[mBEEF] Ga2SbSe (R-3m): density of electronic states g(E) within roughly 0.2 eV on either side of the Fermi level = 0.360 states/eV per atom, ⟨v_F⟩ = 10.19 10⁵ m/s
[DFT-PBEsol] HfMn3P2 (I4mm): density of electronic states g(E) within roughly 0.2 eV on either side of the Fermi level = 0.645 states/eV per atom, electron spin polarization in an energy window around E_F = -0.09 %, modulus of rigidity (Hill average) = 93.09 GPa, polycrystalline Young's modulus (Hill) = 238.2 GPa, C11 = 268.9 GPa, C12 = 145.5 GPa
[WC] SrMgAl3 (I-4m2): density of electronic states g(E) within roughly 0.2 eV on either side of the Fermi level = 0.276 states/eV per atom
[LDA (VWN)] MgAg2Cu (I4/mmm), +2.4% biaxial strain parallel to (110): density of electronic states g(E) within roughly 0.2 eV on either side of the Fermi level = 0.302 states/eV per atom, ⟨v_F⟩ = 12.02 10⁵ m/s
[DFT (LDA)] ZrTi3Si4 (Pm): density of electronic states g(E) within roughly 0.2 eV on either side of the Fermi level = 0.319 states/eV per atom
[DFT-HSE06] Li2CuAs (P6_3/mmc): density of electronic states g(E) within roughly 0.2 eV on either side of the Fermi level = 0.048 states/eV per atom
[HSE12s] SrNi2Si2 (I4/mmm), -3.6% biaxial strain parallel to (001): density of electronic states g(E) within roughly 0.2 eV on either side of the Fermi level = 0.426 states/eV per atom, energy difference ΔE with respect to the unstrained lattice = 22.96 meV atom⁻¹, mean in-plane normal stress in the tension-positive convention = -5.223 GPa
[MS2] IrPdO4 (Cmmm), +2.25% biaxial strain in the (001) plane, other dimensions held: density of electronic states g(E) within roughly 0.2 eV on either side of the Fermi level = 0.348 states/eV per atom, electron spin polarization in an energy window around E_F = -2.73 %, largest local spin magnetic moment μ_spin = 0.607 Bohr magnetons
[rVV10] TiPtSe3Te (P3m1), at the lattice parameters of HfPtSe3Te: density of electronic states g(E) within roughly 0.2 eV on either side of the Fermi level = 0.528 states/eV per atom
[DFT-HSE06] SrScPt2Ga4 (Amm2): density of electronic states g(E) within roughly 0.2 eV on either side of the Fermi level = 0.429 states/eV per atom
[HISS] MoIr3 (P6_3/mmc): density of electronic states g(E) within roughly 0.2 eV on either side of the Fermi level = 0.386 states/eV per atom
[DFT-r2SCAN] Ag4Si (Cmmm), at the lattice parameters of Pd4Si: density of electronic states g(E) within roughly 0.2 eV on either side of the Fermi level = 0.289 states/eV per atom, direction-averaged Drude plasma frequency = 7.905 eV, directionally averaged resistivity–mean free path product = 9.163 10⁻¹⁶ Ω m²
[DFT-HSE06] CsCl-type nickel monoaluminide, -1% strain applied along the [110] axis: density of electronic states g(E) within roughly 0.2 eV on either side of the Fermi level = 0.300 states/eV per atom, ⟨v_F⟩ = 9.619 10⁵ m/s, energy difference ΔE with respect to the unstrained lattice = 0.785 meV atom⁻¹, stress along the uniaxial loading direction (positive for tension) = -2.095 GPa
[r2SCAN+SOC] LaZnAl (Imma): density of electronic states g(E) within roughly 0.2 eV on either side of the Fermi level = 0.544 states/eV per atom
[r2SCAN+rVV10] Ga3AlBi3N (Pmm2): density of electronic states g(E) within roughly 0.2 eV on either side of the Fermi level = 0.300 states/eV per atom
[DFT-r2SCAN] Pd4Sn (Cmmm): density of electronic states g(E) within roughly 0.2 eV on either side of the Fermi level = 0.467 states/eV per atom
[DFT (LDA)] CrB-type YGe, -0.8% biaxial strain parallel to (001): density of electronic states g(E) within roughly 0.2 eV on either side of the Fermi level = 0.499 states/eV per atom, ⟨v_F⟩ = 4.551 10⁵ m/s, energy difference ΔE with respect to the unstrained lattice = 1.963 meV atom⁻¹, mean in-plane normal stress in the tension-positive convention = -1.626 GPa
[DFT-PBEsol] Pt2Te2SeS (Pm) (remark: doubtful: it relaxed to a cell whose proportions differ from the given one's by over 8%): density of electronic states g(E) within roughly 0.2 eV on either side of the Fermi level = 0.330 states/eV per atom, modulus of rigidity (Hill average) = 40.67 GPa, polycrystalline Young's modulus (Hill) = 102.3 GPa, direction-averaged Drude plasma frequency = 3.235 eV, directionally averaged resistivity–mean free path product = 25.77 10⁻¹⁶ Ω m², Hill-averaged Poisson ratio = 0.258
[DFT-r2SCAN] Y2CuAl3 (Cm): density of electronic states g(E) within roughly 0.2 eV on either side of the Fermi level = 0.595 states/eV per atom, direction-averaged Drude plasma frequency = 3.314 eV, directionally averaged resistivity–mean free path product = 18.53 10⁻¹⁶ Ω m²
[DFT (LDA)] Al2W5 (R-3m): density of electronic states g(E) within roughly 0.2 eV on either side of the Fermi level = 0.746 states/eV per atom
[GAM] HfZr2TiN4 (Pmm2): density of electronic states g(E) within roughly 0.2 eV on either side of the Fermi level = 0.312 states/eV per atom
[r2SCAN+D3(BJ)-ATM] yttrium hypocarbide electride, +1.6% biaxial strain parallel to (0001): density of electronic states g(E) within roughly 0.2 eV on either side of the Fermi level = 0.782 states/eV per atom, ⟨v_F⟩ = 2.105 10⁵ m/s, energy difference ΔE with respect to the unstrained lattice = 6.957 meV atom⁻¹, mean in-plane normal stress in the tension-positive convention = 2.984 GPa
[PBEsol+SOC] HoCo3B2 (P6/mmm), +3% uniaxial strain along [11-20] (remark: doubtful: the cells may be in different spin or electronic states, so their differences needn't come from the stated change): density of electronic states g(E) within roughly 0.2 eV on either side of the Fermi level = 1.167 states/eV per atom, magnitude of the largest atomic orbital magnetic moment = 3.954 Bohr magnetons
[DFT-r2SCAN] Ga3PSb2 (P3m1), +4.5% shear strain between [0001] and [11-20]: density of electronic states g(E) within roughly 0.2 eV on either side of the Fermi level = 0.030 states/eV per atom, energy difference ΔE with respect to the unstrained lattice = 5.673 meV atom⁻¹, shearing stress (τ) = 1.558 GPa
[WC] ZrNb2Si6 (C222): density of electronic states g(E) within roughly 0.2 eV on either side of the Fermi level = 0.231 states/eV per atom
[DFT-HSE06] Rh2Ga2Sn (P-3m1): density of electronic states g(E) within roughly 0.2 eV on either side of the Fermi level = 0.357 states/eV per atom, modulus of rigidity (Hill average) = 47.53 GPa, polycrystalline Young's modulus (Hill) = 129.1 GPa, C11 = 227.9 GPa, C12 = 105.0 GPa, C13 = 109.7 GPa
[SOGGA11] Ti2InS (R3m): density of electronic states g(E) within roughly 0.2 eV on either side of the Fermi level = 0.866 states/eV per atom, ⟨v_F⟩ = 2.399 10⁵ m/s
[optB88-vdW] Ni7Ge (Fm-3m), +3.6% biaxial (001) strain at constant perpendicular cell length: density of electronic states g(E) within roughly 0.2 eV on either side of the Fermi level = 1.392 states/eV per atom, electron spin polarization in an energy window around E_F = -64.40 %, largest local spin magnetic moment μ_spin = 0.553 Bohr magnetons
[rVV10] MgYSn2 (P4/mmm): density of electronic states g(E) within roughly 0.2 eV on either side of the Fermi level = 0.480 states/eV per atom, ⟨v_F⟩ = 7.010 10⁵ m/s
[vdW-DF2] ScAgGa (P-6m2): density of electronic states g(E) within roughly 0.2 eV on either side of the Fermi level = 0.829 states/eV per atom, ⟨v_F⟩ = 3.852 10⁵ m/s
[DFT-r2SCAN] ZrIn2Ga (P4/mmm): density of electronic states g(E) within roughly 0.2 eV on either side of the Fermi level = 0.374 states/eV per atom, ⟨v_F⟩ = 6.908 10⁵ m/s, direction-averaged Drude plasma frequency = 5.476 eV, intraband plasma energy for polarisation parallel to the basal plane = 5.587 eV, intraband plasma frequency ω_p (E ∥ c) = 5.249 eV, directionally averaged resistivity–mean free path product = 13.87 10⁻¹⁶ Ω m²
[BLYP] Rh3CuAl4 (P4/mmm): density of electronic states g(E) within roughly 0.2 eV on either side of the Fermi level = 0.229 states/eV per atom